formula; symmetry; theory; remark; energy of mixing from ScTaO4 and LaTaO4 in the I-4m2 structure [meV/atom]
orthorhombic LaScTa2O8; C222; SevenNet-l3i5 (machine-learned potential); doubtful: the cell and its end members may not have kept one structure; 6.102